When an O atom (neighbours Zn at 2.13 Å (which has 4 O), In at 2.16 Å (5 O), In at 2.16 Å (4 O), In at 2.28 Å (5 O); 2.83 Å from the defect) at an O vacancy (charge +2; the missing O was bonded to 3 In; nearest metals In at 2.2 Å, In at 2.3 Å, In at 2.4 Å, Zn at 2.8 Å and Ga at 3.4 Å) in melt-quenched amorphous InGaZnO4 (quench rate 3 K/ps) is calculated with LAK on r2SCAN geometries (remark: such values missed their lab check; a learned potential made the glass; includes a lasting rearrangement of the glass), the ¹⁷O C_Q is -3.18 MHz and the asymmetry parameter of the nuclear quadrupole interaction is 0.84.